Computed values

Q: What does transition-state theory on RPBE give for a single Co adatom on a 2-ML pseudomorphic Ni film on Co(0001) (remark: not checked against measurements; the added element's arrangement is assumed; only a scale, as the barrier is under 3 kT)?
A: The hopping rate per path in the easiest direction at 100 °C is 1.4e+11 s⁻¹, the hopping rate per path in the easiest direction at 250 °C is 3.1e+11 s⁻¹ and the hopping rate per path in the easiest direction at 400 °C is 4.9e+11 s⁻¹.

Task: estimate the DD-r2SCAN result for the vacancy–boron complex (Vac_N–B_Ga) in GaN (gallium mononitride) (μ_tot(q = +2) = 1 μB, μ_tot(q = +1) = 0 μB, q = +1 in a metastable atomic configuration) (remark: one charge is never the lowest (negative U); from an extrapolated curve; such barriers missed their lab check, and real ones can be far lower).
Answer: classical barrier for electron capture at charge state +2 (configuration-coordinate diagram) 0.83 eV

Q: What does optB88-vdW//rev-vdW-DF2 give for SiHI2 adsorbed on Si-terminated tetragonal MoSi2(112) precovered with 5.6 I per nm² (1.24 nm² cell) (remark: the same calculation in rev-vdW-DF2 missed its lab check on clean surfaces; the surface itself rearranges; the layer rearranges into a higher form than its reference, and a lower one may exist; an adsorbed state may be short-lived; the search may have missed a lower arrangement of the layer)?
A: The ΔΔE_ads vs. clean surface (positive = weaker binding) is 1.25 eV.

Task: estimate the RPBE on r2SCAN geometries result for dissolved Sn in Re (P63/mmc) (remark: the same calculation in r2SCAN missed its lab check on differences between solutes).
Answer: equilibrium activation enthalpy of vacancy-assisted diffusion, with its most stable site as the zero of energy 4.48 eV

Task: estimate the r2SCAN+rVV10//rev-vdW-DF2 result for the reaction 1/2 [Cu(Me-amd)]2(g) + 1/4 O3(g) → Cu(s) + 3/4 HMe-amd(g) + 1/4 CH3NC(CH3)NCO(g) + 1/4 O2(g) (HMe-amd: N,N'-dimethylacetamidine, Me-amd: N,N'-dimethylacetamidinate) (remark: this method missed its lab check, putting depositions too far uphill).
Answer: reaction energy from total electronic energies -1.37 eV, reaction Gibbs energy at 200 °C with all gaseous species at partial pressures of 1 bar -1.85 eV, reaction Gibbs energy at 300 °C with all gaseous species at partial pressures of 1 bar -1.94 eV and reaction Gibbs energy at 400 °C with all gaseous species at partial pressures of 1 bar -2.04 eV

Q: What does r2SCAN ΔSCF give for the nearest metal to an H on metal at an O vacancy holding one H (charge -1; with two electrons trapped on metals) in Ga-Zn-O in the amorphous phase (Ga:Zn at. ratio 1:5) (remark: not checked against measurements; a learned potential made the glass; without the cell's charged background, about 0.2 eV higher per unit of positive charge; some sites may ionize in a larger cell; some sites aren't minima in HSE06; most sites are probably less stable than at charge +1)?
A: The Zn 2p BE shift vs. the defect-free film's Zn mean (average of 19 Zn sites) is 0.09 eV, the minimum Zn 2p core-level shift (CLS) across 19 Zn sites, referenced to the mean Zn binding energy in the defect-free film is -0.41 eV, the XPS binding-energy shift of Zn 2p from the zinc average in the defect-free film (highest value among 19 sites where the probed atom is Zn) is 0.46 eV, the average Zn 2p BE shift for the 4 sites with 2 O and 1 H nearest neighbors (vs. the Zn mean in the defect-free film) is 0.25 eV and the average Zn 2p BE shift for the 14 sites with 3 O and 1 H nearest neighbors (vs. the Zn mean in the defect-free film) is 0.06 eV.

Task: estimate the r2SCAN ΔSCF result for an In atom (neighbours O at 2.12, 2.14, 2.18, 2.19, 2.44 and 2.59 Å; nearest metal Zn at 3.31 Å; 2.68 Å from the defect) at interstitial H (charge +1; as a hydroxyl; nearest metals In at 2.6 Å, In at 2.6 Å, In at 2.7 Å, In at 2.7 Å and In at 2.8 Å) in amorphous multicomponent oxide with In, Ga and Zn cations in a mole ratio of 5:1:3 (remark: not checked against measurements; a learned potential made the glass; without the cell's charged background, about 0.2 eV higher per unit of positive charge).
Answer: In 3d XPS binding energy shift vs. the mean over In atoms in the defect-free film 0.34 eV

Q: What does CCSD(T)//ωB97X-D3(BJ) give for the gas-phase dissociation FeCpCl → FeCl + Cp (remark: not checked against measurements; a ground state's spin is unsure)?
A: The bond dissociation energy at 0 K is 4.02 eV.

Q: What does r2SCAN ΔSCF give for an O atom (neighbours Ga at 1.88 Å (which has 4 O), Ga at 1.88 Å (4 O), Ga at 1.89 Å (5 O)) in amorphous In-Ga-Zn oxide (In:Ga:Zn = 2:3:1) (defect-free, quenched sample 3) (remark: not checked against measurements; a learned potential made the glass)?
A: The O 1s XPS binding energy shift vs. the mean over O atoms in the defect-free film is 0.66 eV.

Q: What does PBEsol give for the band of the O-H stretch of hydrogen-bonded OH bonded to three Al (the 2nd highest in wavenumber of 3 such; one mode per cell) at the reacting site after the step O-H* + SiMe3(NMe2) → O-SiMe3* + HNMe2 on hydroxylated α-Al2O3(1-102), with 4.1 terminal OH and 4.1 bridging OH per nm² (1.2 nm² cell) (remark: such values missed their lab check in r2SCAN+rVV10; the product may have lower forms)?
A: The harmonic frequency is 2455 cm^-1.

Task: estimate the LAK with a full core hole on r2SCAN geometries result for an O atom (neighbours Zn at 1.91 Å (which has 4 O), In at 2.09 Å (5 O), In at 2.10 Å (5 O); 1.72 Å from the defect) at an O vacancy (charge +2; the missing O was bonded to 3 In and 1 Zn; nearest metals Zn at 2.4 Å, In at 2.4 Å, In at 2.5 Å, In at 2.7 Å and In at 2.9 Å) in amorphous In-Ga-Zn oxide (In:Ga:Zn = 1:3:6) (remark: such values missed their lab check; a learned potential made the glass; includes a lasting rearrangement of the glass).
Answer: O K-edge absorption onset shift relative to the same atom without the defect -0.69 eV and O K-edge XANES centroid shift (same atom, with defect minus without) 0.39 eV

Q: What does DD-r2SCAN + one-dimensional multiphonon theory with HSE06 coupling give for the carbon–indium complex (C_i–In_Si) in Si (elemental silicon) (overall spin moment 1 μB when the defect charge is 0, 0 μB when it is -1) (remark: other routes probably dominate; such values missed their lab check badly, and real capture can be far faster)?
A: The electron capture cross section by direct multiphonon emission at 300 K for the defect in charge state 0 is 1e-18 cm².